Calculated properties

r2SCAN+rVV10 run on hydroxylated α-Al2O3(0001), with 15.3 bridging OH per nm², reaction O-H* + Co(iPr-amd)2 → O-Co(iPr-amd)* + HiPr-amd (first ligand exchange; iPr-amd = N,N'-diisopropylacetamidinato), 1.37 nm² cell (remark: crowded by its periodic images) finished: qB(reacting O, TS) = -1.52 e, qB(reacting H, TS) = 0.57 e, qB(reacting Co, TS) = 1.29 e
r2SCAN on HSE06 geometries run on monoclinic ZrO2 (P2_1/c, #14), vanadium substitutional on Zr, charge -1, spin 1, about C1 symmetry, nucleus: O with 2 Zr at 2.03 to 2.11 Å and 1 V at 2.05 Å, 2.05 Å from the atom with the most spin (remark: in a test radical the isotropic part was over 25% off the all-electron value) finished: isotropic ¹⁷O HFCC = 0.95 MHz, uniaxial hyperfine constant b of the oxygen-17 nucleus (A∥ = a + 2b) = 1.14 MHz